DFT results

compound & case & method & result \\
\hline
second transition state in the aqueous cleavage of the Ge-O bond of Ge(GeH3)2(OH)-OGeH3 (a cluster model of germanium's native oxide) by HF & 3 further explicit waters, etchant at 1 mol/L, associative path; at this point: Ge-O breaks & ωB97M-V/SMD//B3LYP-D4 & Ge-O Wiberg bond order (bond to the leaving group) 0.13; intrinsic atomic orbital charge on the central Ge 0.94 e; intrinsic atomic orbital charge on the leaving O -0.82 e \\
second intermediate in the aqueous cleavage of the Ge-O bond of Ge(OH)F2-OSiH3 (a cluster model of SiGe's oxide) by H2O2 (keeping its O-O bond) & 3 further explicit waters, etchant at 1 mol/L, associative path; at this point: adduct & ωB97M-V/SMD//B3LYP-D4 & Ge-O Wiberg bond order (bond to the leaving group) 0.73; intrinsic atomic orbital charge on the central Ge 1.80 e; intrinsic atomic orbital charge on the leaving O -0.98 e \\
third intermediate in the aqueous cleavage of the Ge-O bond of GeF3-OSi(OH)3 (a cluster model of a silicate of Ge) by H2O2 (keeping its O-O bond) & 3 further explicit waters, etchant at 1 mol/L, associative path; at this point: adduct & ωB97M-V/SMD//B3LYP-D4 & Ge-O Wiberg bond order (bond to the leaving group) 0.35; intrinsic atomic orbital charge on the central Ge 1.82 e; intrinsic atomic orbital charge on the leaving O -0.83 e \\
Ge(OGeH$_3$)$_2$(OH)-OGeH$_3$(aq) & dash indicates the target bond, before onset of attack & ωB97M-V/SMD//B3LYP-D4 & Ge-O Wiberg bond order (bond to the leaving group) 0.79; intrinsic atomic orbital charge on the central Ge 1.75 e; intrinsic atomic orbital charge on the leaving O -0.94 e; HOMO energy -10.648 eV; LUMO energy (may be a diffuse state) 0.566 eV \\
third transition state in the aqueous cleavage of the Ge-O bond of GeF3-OSiH3 (a cluster model of SiGe's oxide) by acid hydrolysis with H3O⁺ & 3 further explicit waters, etchant at 1 mol/L, associative path; at this point: H transfer & ωB97M-V/SMD//B3LYP-D4 & Ge-O Wiberg bond order (bond to the leaving group) 0.51; intrinsic atomic orbital charge on the central Ge 1.86 e; intrinsic atomic orbital charge on the leaving O -0.86 e \\
the second intermediate in the aqueous cleavage of the Ge-O bond of Ge(OH)3-OSiH3 (a cluster model of SiGe's oxide) by oxalic acid & 3 further explicit waters, etchant at 1 mol/L, associative path; at this point: adduct & ωB97M-V/SMD//B3LYP-D4 & Ge-O Wiberg bond order (bond to the leaving group) 0.71; intrinsic atomic orbital charge on the central Ge 1.74 e; intrinsic atomic orbital charge on the leaving O -0.98 e \\
the second intermediate in the aqueous cleavage of the Ge-O bond of Ge(OH)3-OSiH3 (a cluster model of SiGe's oxide) by water & 6 further explicit waters, in pure water, associative path; at this point: adduct & ωB97M-V/SMD//B3LYP-D4 & Ge-O Wiberg bond order (bond to the leaving group) 0.54; intrinsic atomic orbital charge on the central Ge 1.72 e; intrinsic atomic orbital charge on the leaving O -0.99 e \\